Calculated properties

YRh2Si2 in I4/mmm by r2SCAN -> formation energy -1.19 eV per atom
ZnAlAsSe in Pmn2₁ by r2SCAN -> formation energy -0.74 eV per atom
NaCa₄B₃N₆ in Im3̄m by r2SCAN -> formation energy -1.28 eV per atom
Sc₄ZrO in C2/c by r2SCAN -> formation energy -1.05 eV per atom
Ca₃LaAu₂ in P2₁/m by r2SCAN -> formation energy -0.62 eV per atom
Ti₈ON₃ in C2/m by r2SCAN -> formation energy -1.57 eV per atom
MgZn2Te3 in Cc by r2SCAN -> formation energy -0.72 eV per atom
VCo₄Ga₃ in I4/mmm by r2SCAN -> formation energy -0.25 eV per atom